Computed values

r2SCAN+rVV10 gives monoclinic K6I3Br2Cl [#12] an average Bader charge of K of 0.83 e, an average Bader charge of I of -0.82 e, an average Bader charge of Br of -0.84 e and an average Bader charge of Cl of -0.87 e. r2SCAN+rVV10 predicts that trigonal RbGaZrCl6 [#163] has an average Bader charge of Rb of 0.89 e, an average Bader charge of Ga of 0.79 e, an average Bader charge of Zr of 2.45 e and an average Bader charge of Cl of -0.69 e. DFT-r2SCAN gives Ca2Pd3AgSb4 [P-4m2] an average Bader charge of Ca of 1.47 e, an average Bader charge of Pd of -0.71 e, an average Bader charge of Ag of -0.22 e and an average Bader charge of Sb of -0.15 e. r2SCAN+rVV10 gives monoclinic Rb2Ba3Br8 [#12] an average Bader charge of Rb of 0.87 e, an average Bader charge of Ba of 1.56 e and an average Bader charge of Br of -0.80 e. DFT-r2SCAN gives orthorhombic CaPdSi2 [#71] an average Bader charge of Ca of 1.38 e, an average Bader charge of Pd of -1.14 e and an average Bader charge of Si of -0.12 e. r2SCAN+rVV10 predicts that rhombohedral BaB2S4 [#148] has an average Bader charge of Ba of 1.56 e, an average Bader charge of B of 1.78 e and an average Bader charge of S of -1.28 e. r2SCAN+rVV10 predicts that C3H8MgN2O6 [P212121] has an average Bader charge of N of -0.78 e, an average Bader charge of H of 0.33 e, an average Bader charge of Mg of 1.77 e, an average Bader charge of C of 1.72 e and an average Bader charge of O of -1.33 e. DFT-r2SCAN gives hexagonal CoV3S8 [#186] an average Bader charge of Co of 0.79 e, an average Bader charge of V of 1.59 e and an average Bader charge of S of -0.70 e. r2SCAN+rVV10 predicts that monoclinic Ba2CuSb2 [#12] has an average Bader charge of Ba of 1.27 e, an average Bader charge of Cu of -0.22 e and an average Bader charge of Sb of -1.16 e. DFT-r2SCAN predicts that Hf5Zr3 [Pmm2] has an average Bader charge of Hf of -0.13 e and an average Bader charge of Zr of 0.22 e. r2SCAN+rVV10 predicts that La3FeBi [R3m] has an average Bader charge of La of 0.96 e, an average Bader charge of Fe of -1.14 e and an average Bader charge of Bi of -1.74 e. DFT-r2SCAN gives orthorhombic Sc5MgZn6 [#71] an average Bader charge of Sc of 1.44 e, an average Bader charge of Mg of 1.53 e and an average Bader charge of Zn of -1.45 e. DFT-r2SCAN gives SmRuGe [Pnma] an average Bader charge of Sm of 1.42 e, an average Bader charge of Ru of -0.92 e and an average Bader charge of Ge of -0.50 e. DFT-r2SCAN predicts that orthorhombic Ni4IrZn3 [#51] has an average Bader charge of Ni of -0.07 e, an average Bader charge of Ir of -0.70 e and an average Bader charge of Zn of 0.32 e. r2SCAN+rVV10 gives monoclinic In2NbCl4F2 [#12] an average Bader charge of In of 0.85 e, an average Bader charge of Nb of 2.40 e, an average Bader charge of Cl of -0.68 e and an average Bader charge of F of -0.70 e. DFT-r2SCAN predicts that tetragonal LaRhAg2 [#139] has an average Bader charge of La of 1.37 e, an average Bader charge of Rh of -0.84 e and an average Bader charge of Ag of -0.26 e.